Simulation summary

crystal, symmetry, system, theory, result
CoNi2(0 1 0) surface, C2/c, 11.0-Å-thick slab, DFT-HSE06, theoretical E_gap 0.00 eV
Fe3Sn, P63/mmc, -, PBEsol+DMFT, long-time d-shell moment in the paramagnet (maximum over sites) 1.646 Bohr magnetons; instantaneous d-shell moment (maximum over sites) 2.249 Bohr magnetons